C9H5O5Re (P-1) | r2SCAN+rVV10 shifted to the HSE06 gap | refractive index at 589 nm for light polarized at 42° to a 1.91 | refractive index at 589 nm at 43° to the c axis 1.94 | index of refraction at 32° to the b-axis for a wavelength of 589 nm 1.99
HfMg5 (P4/mmm) | DFT (r2SCAN) | atomic volume 22.0 Å³/atom
Cs2Zn2CrTe4 (C2/m) | r2SCAN+rVV10 | calculated minimum direct band gap 1.37 eV | calculated Eg^SOC 1.31 eV
CsCdCmSe3 (Cmcm) | r2SCAN+rVV10 shifted to the HSE06 gap | direct-transition absorption onset at α = 1 × 10⁴ cm⁻¹ 3.09 eV | calculated absorption threshold measured from the band-gap energy 0.08 eV | direct-transition absorption onset at α = 10 × 10⁴ cm⁻¹ 3.38 eV | optical absorption coefficient for vertical transitions at a wavelength of 589 nm 0.00 per μm | photovoltaic efficiency limit of a 0.5 μm film from direct optical transitions 3.7 %